DFT results

1. SrLaMgRuO6 (Pc): r2SCAN meta-GGA single-crystal elastic constant C46 -1.6 GPa
2. Ba₂NdO₆U (No. 12): r²SCAN+U E_f -3.52 eV/atom